First-principles data

## RuBaTl2F8 (P2/m)
r²SCAN results
average electron effective mass: 20.00 m_0

## Ru2HfAl (P4/mmm)
r²SCAN results
modulus of the hafnium nuclear quadrupole coupling e²Qq/h: 210 MHz
highest-frequency Hf NQR line: 45.0 MHz
electric field gradient V_zz at Al: 0.95 ×10²¹ V/m²
asymmetry parameter η of the Al EFG tensor: 0.00
modulus of the aluminum nuclear quadrupole coupling e²Qq/h: 3.38 MHz
highest-frequency Al NQR line: 1.01 MHz

## Ni3Cu2Se8 (C2/m)
r²SCAN results
plasma frequency: 2.86 eV
root-mean-square Fermi velocity: 3.80 ×10⁵ m/s
product of resistivity and mean free path: 24.9 ×10⁻¹⁶ Ω m²
plasma frequency along the direction where it is lowest: 2.29 eV
Drude plasma energy (maximum over directions): 3.33 eV
ρλ along the most favorable axis: 20.2 ×10⁻¹⁶ Ω m²

## Pd5Sn (Cmme)
r²SCAN results
electron occupation of the 4d subshell per palladium atom: 9.4
centre of gravity of the occupied Pd 4d states with respect to the Fermi energy: -2.57 eV
electron occupation of the 5s subshell per tin atom: 1.3
centre of gravity of the occupied Sn 5s states with respect to the Fermi energy: -8.11 eV
electron occupation of the 5p subshell per tin atom: 2.5
centre of gravity of the occupied Sn 5p states with respect to the Fermi energy: -4.13 eV